An In atom (neighbours O at 2.05, 2.18, 2.20 and 2.31 Å; nearest metal Zn at 3.04 Å; 1.93 Å from the defect) with the most spin in its sphere at an O vacancy holding one H (charge 0; as H on metal; the missing O was bonded to 2 In and 1 Zn; nearest metals In at 1.9 Å, In at 2.3 Å, Zn at 2.4 Å, In at 3.2 Å and Zn at 3.3 Å) in a-InGaZnO4 at a low density of 5.53 g/cm³ was studied in LAK on r²SCAN geometries (remark: a learned potential made the glass; this form is never the stable one in HSE06), where its s-orbital spin population in the atom's PAW sphere equals 0.159 electrons, its p-orbital spin population in the atom's PAW sphere equals 0.106 electrons and its d-projected spin population within the atomic PAW sphere equals -0.001 electrons.